DFT results

ZnGe0.875Sn0.125As2 (space group #122), random alloy by r2SCAN+rVV10 → mean nearest neighbour distances (Sn–As) 2.58 Å, mean nearest neighbour distances (Ge–As) 2.44 Å
Pt0.85Mo0.15Se2 (space group P-3m1), random alloy by r2SCAN+rVV10 → mean nearest neighbour distances (Pt–Se) 2.51 Å, mean nearest neighbour distances (Mo–Se) 2.59 Å
CuGa0.625Al0.375Se2 (space group #122), random alloy by r²SCAN → mean nearest neighbour distances (Al–Se) 2.41 Å, mean nearest neighbour distances (Ga–Se) 2.43 Å
Hf0.5Zr0.5C (space group Fm-3m), random alloy by r²SCAN → mean nearest neighbour distances (Hf–C) 2.33 Å, mean nearest neighbour distances (Zr–C) 2.35 Å
Fe2Mn0.5V0.5Al (space group #107), random alloy by r²SCAN → mean nearest neighbour distances (Fe–Mn) 2.52 Å, mean nearest neighbour distances (Fe–V) 2.51 Å, mean nearest neighbour distances (Mn–Al) 2.90 Å, mean nearest neighbour distances (V–Al) 2.90 Å
ZnGe0.875Ti0.125O3 (space group #148), random alloy by r²SCAN → mean nearest neighbour distances (Ti–O) 1.96 Å, mean nearest neighbour distances (Ge–O) 1.90 Å
Ni0.25Mg0.75S (space group #225), random alloy by r²SCAN → mean nearest neighbour distances (Mg–S) 2.58 Å, mean nearest neighbour distances (Ni–S) 2.50 Å
Sr0.5Ca0.5SiO3 (space group #2), random alloy by r²SCAN → mean nearest neighbour distances (Ca–O) 2.48 Å, mean nearest neighbour distances (Sr–O) 2.57 Å
CdTe0.1S0.9 (space group #186), random alloy by r2SCAN+rVV10 → mean nearest neighbour distances (Cd–S) 2.54 Å, mean nearest neighbour distances (Cd–Te) 2.78 Å
MnRh0.5Ir0.5 (space group #221), random alloy by r²SCAN → mean nearest neighbour distances (Mn–Ir) 2.63 Å, mean nearest neighbour distances (Mn–Rh) 2.62 Å
Cu2Cd0.75Co0.25SnS4 (space group #121), random alloy by r²SCAN → mean nearest neighbour distances (Cd–S) 2.53 Å, mean nearest neighbour distances (Co–S) 2.31 Å
Ni3Si0.75Ga0.25 (space group #221), random alloy by r²SCAN → mean nearest neighbour distances (Ni–Si) 2.45 Å, mean nearest neighbour distances (Ni–Ga) 2.49 Å
CaAu0.5Cu1.5Si2 (space group #139), random alloy by r²SCAN → mean nearest neighbour distances (Cu–Si) 2.41 Å, mean nearest neighbour distances (Au–Si) 2.50 Å
Cu2ZnGeS2Se2 (space group #121), random alloy by r²SCAN → mean nearest neighbour distances (Cu–S) 2.28 Å, mean nearest neighbour distances (Cu–Se) 2.40 Å, mean nearest neighbour distances (Zn–S) 2.37 Å, mean nearest neighbour distances (Zn–Se) 2.46 Å, mean nearest neighbour distances (Ge–S) 2.28 Å, mean nearest neighbour distances (Ge–Se) 2.39 Å
BaSn0.7Zr0.3(PO4)2 (space group C2/m), random alloy by r²SCAN → mean nearest neighbour distances (Sn–O) 2.04 Å, mean nearest neighbour distances (Zr–O) 2.08 Å
Sc0.923Al0.077N (space group Fm-3m), random alloy by r²SCAN → mean nearest neighbour distances (Sc–N) 2.24 Å, mean nearest neighbour distances (Al–N) 2.17 Å
Ba3V1.8Nb0.2O8 (space group #166), random alloy by r²SCAN → mean nearest neighbour distances (V–O) 1.71 Å, mean nearest neighbour distances (Nb–O) 1.84 Å
PdSe1.5S0.5 (space group #61), random alloy by r2SCAN+rVV10 → mean nearest neighbour distances (Pd–S) 2.35 Å, mean nearest neighbour distances (Pd–Se) 2.45 Å, mean nearest neighbour distances (S–S) 2.11 Å, mean nearest neighbour distances (S–Se) 2.25 Å, mean nearest neighbour distances (Se–Se) 2.38 Å
Hf0.952Mo0.048S2 (space group P-3m1), random alloy by r2SCAN+rVV10 → mean nearest neighbour distances (Hf–S) 2.54 Å, mean nearest neighbour distances (Mo–S) 2.48 Å
Rh0.25Ga1.75Se3 (space group #9), random alloy by r²SCAN → mean nearest neighbour distances (Ga–Se) 2.43 Å, mean nearest neighbour distances (Rh–Se) 2.40 Å
SnS0.5Te0.5 (space group Pnma), random alloy by r2SCAN+rVV10 → mean nearest neighbour distances (Sn–S) 2.65 Å, mean nearest neighbour distances (Sn–Te) 2.96 Å
CuAlS0.208Te1.792 (space group #122), random alloy by r2SCAN+rVV10 → mean nearest neighbour distances (Cu–Te) 2.57 Å, mean nearest neighbour distances (Cu–S) 2.32 Å, mean nearest neighbour distances (Al–Te) 2.62 Å, mean nearest neighbour distances (Al–S) 2.33 Å
Sr1.5Ca1.5SiO (space group Pnma), random alloy by r2SCAN+rVV10 → mean nearest neighbour distances (Sr–O) 2.50 Å, mean nearest neighbour distances (Ca–O) 2.39 Å
Hf0.5Ti0.5 (space group #194), random alloy by r²SCAN → mean nearest neighbour distances (Ti–Ti) 3.01 Å, mean nearest neighbour distances (Ti–Hf) 3.04 Å, mean nearest neighbour distances (Hf–Hf) 3.08 Å
Pb0.057Ge0.943Te (space group #160), random alloy by r2SCAN+rVV10 → mean nearest neighbour distances (Ge–Te) 3.03 Å, mean nearest neighbour distances (Pb–Te) 3.18 Å
CaAl2Ga2O7 (space group #15), random alloy by r²SCAN → mean nearest neighbour distances (Al–O) 1.77 Å, mean nearest neighbour distances (Ga–O) 1.84 Å
LaV0.25Sc0.75O3 (space group Pnma), random alloy by r2SCAN+U → mean nearest neighbour distances (V–O) 2.04 Å, mean nearest neighbour distances (Sc–O) 2.10 Å
AuAlIn (space group #225), random alloy by r²SCAN → mean nearest neighbour distances (Au–Al) 2.66 Å, mean nearest neighbour distances (Au–In) 2.79 Å
MgAl0.25V1.75O4 (space group #88), random alloy by r2SCAN+U → mean nearest neighbour distances (V–O) 2.03 Å, mean nearest neighbour distances (Al–O) 1.92 Å
CaFe0.75Mo0.25O3 (space group #62), random alloy by r2SCAN+U → mean nearest neighbour distances (Mo–O) 1.92 Å, mean nearest neighbour distances (Fe–O) 2.00 Å
Cd0.114Mg0.886Se (space group F-43m), random alloy by r2SCAN+rVV10 → mean nearest neighbour distances (Cd–Se) 2.64 Å, mean nearest neighbour distances (Mg–Se) 2.57 Å
WTe0.515S1.485 (space group #160), random alloy by r2SCAN+rVV10 → mean nearest neighbour distances (W–S) 2.41 Å, mean nearest neighbour distances (W–Te) 2.71 Å